DFT results

1. ZnO(0001) with a NbIr3 overlayer: DFT (r2SCAN) interface energy 0.21 J/m²
2. Ge channel with an amorphous Lu0.8Nb0.2O1.7 dielectric: DFT (r2SCAN) (remark: a learned potential made the glass; this method failed its lab check) insulator density 8.210 g/cm³, insulator's optical permittivity 3.835